Crystal, Space group, Theory, Unscreened Drude plasma frequency ħω_p [eV], Lowest principal unscreened plasma frequency [eV], Lowest plasmon frequency [eV], Plasmonic quality factor −ε_1/ε_2 at 633 nm, Total solar absorptance of an opaque surface [%], T_lum (film thickness 10 nm) [%]
MgIn6Ga8, R-3, r2SCAN, 6.10, 5.92, 12.34, 1.5, 14, 10